DFT results

Zn2Al7 (P-31m) / DFT (PBEsol) (remark: without LO-TO splitting) / highest Γ-point phonon frequency: 298 cm^-1
Sr₂Pd₂Ag (No. 127) / SevenNet-l3i5 (machine-learned potential) (remark: without LO-TO splitting) / highest Γ-point phonon frequency: 148 cm^-1